* orthorhombic Ga3AlPBi3 in Pmm2: r²SCAN near-Fermi-level density of states (DOS, window half-width ≈ 0.2 eV) 0.038 states/eV per atom
* tetragonal Ca4GeAs in P4/mmm: optB88-vdW near-Fermi-level density of states (DOS, window half-width ≈ 0.2 eV) 0.460 states/eV per atom